Calculations on the (110) surface of Mo5As4 [I4/m] (13.5 Å film) with DFT (PBEsol) yield a density of states within about 0.2 eV of the Fermi energy of 0.568 states/eV per atom.
With DFT (PBEsol), we obtain for a (110) film of In (about 10 Å thick, with Li for the outermost In) a density of states within about 0.2 eV of the Fermi energy of 0.417 states/eV per atom.